Computed values

DD-PBE0 on HSE06 geometries predicts that Be on Ga's site next to interstitial Li in β-Ga2O3 (C2/m) (charge +1, spin 1/2, on the Ga site with 4 O at a mean 1.84 Å, about Cs symmetry, nucleus: Li with 4 O at 1.78 to 1.97 Å, 1 Be at 2.34 Å and 1 Ga at 2.36 Å, part of the defect, 1.97 Å from the atom with the most spin) has a ⁷Li Fermi contact coupling A$_{iso}$ of -2.32 MHz, a lithium-7 axial hyperfine parameter (A∥ − a$_{iso}$)/2 of 2.88 MHz, an e²qQ/h for ⁷Li of -0.17 MHz and a Voronoi atomic spin population ρ of -0.003 electrons.

r²SCAN on HSE06 geometries gives a defect pair of substitutional Pt and Li at an interstitial site (Pt$_{Si}$–Li$_{i}$) in c-elemental silicon (charge 0, spin 1/2, about C1 symmetry, nucleus: Li with 9 Si at 2.44 to 2.76 Å and 1 Pt at 2.50 Å, part of the defect, 2.5 Å from the atom with the most spin) (remark: the ground state is unsure) a ⁷Li Fermi contact coupling A$_{iso}$ of -0.51 MHz, a lithium-7 axial hyperfine parameter (A∥ − a$_{iso}$)/2 of -0.61 MHz, an e²qQ/h for ⁷Li of 0.18 MHz and a Voronoi atomic spin population ρ of 0.015 electrons.

DD-PBE0 on HSE06 geometries gives a defect pair of Li on the Zn site and Li on the Zn site (Li$_{Zn}$–Li$_{Zn}$) in B4 zinc(II) oxide (charge -1, spin 1/2, about C1 symmetry, nucleus: Li with 3 O at 1.88 to 1.90 Å, part of the defect, 2.49 Å from the atom with the most spin) a ⁷Li Fermi contact coupling A$_{iso}$ of -3.01 MHz, a lithium-7 axial hyperfine parameter (A∥ − a$_{iso}$)/2 of 2.18 MHz, an e²qQ/h for ⁷Li of -0.38 MHz and a Voronoi atomic spin population ρ of 0.008 electrons.

hybrid DFT (HSE06) gives Li on the Mg site (Li$_{Mg}$) in magnesia (Fm$\bar{3}$m) (charge +1, spin 1, about Cs symmetry, nucleus: Li with 6 O at 1.96 to 2.31 Å, part of the defect, 2.31 Å from the atom with the most spin) (remark: HSE06, which gave the structure, may spread the hole too far) a ⁷Li Fermi contact coupling A$_{iso}$ of -6.41 MHz, a lithium-7 axial hyperfine parameter (A∥ − a$_{iso}$)/2 of 0.57 MHz, an e²qQ/h for ⁷Li of -0.08 MHz, a Voronoi atomic spin population ρ of -0.007 electrons, an atomic s spin population ρ$_s$ (PAW sphere) of -0.002 electrons and a spin-up minus spin-down p occupation in the atom's PAW sphere of -0.002 electrons.

hybrid DFT (HSE06) predicts that a defect pair of Li on the Ga site and Mg on the Ga site (Li$_{Ga}$–Mg$_{Ga}$) in hexagonal gallium(III) nitride (charge -1, spin 1, about Cs symmetry, nucleus: Li with 4 N at 1.93 to 2.27 Å, part of the defect, 2.19 Å from the atom with the most spin) has a ⁷Li Fermi contact coupling A$_{iso}$ of -2.32 MHz, a lithium-7 axial hyperfine parameter (A∥ − a$_{iso}$)/2 of -1.71 MHz, an e²qQ/h for ⁷Li of 0.36 MHz, a quadrupolar asymmetry parameter η$_Q$ of 0.54, a Voronoi atomic spin population ρ of 0.068 electrons and a spin-up minus spin-down p occupation in the atom's PAW sphere of 0.007 electrons.